Computed values

- BaThSc2Si2 (space group P4/nmm, tetragonal): r2SCAN largest local moment 0.15 μ_B, Js 0.04 T, absolute value of the spin polarization at EF 47 %, energy change from FM to the most stable non-FM ordering 5.4 meV per magnetic atom
- B2 TiRu (space group Pm-3m, cubic), (111) surface plane: r²SCAN+rVV10 surface energy γ 3.4 J/m²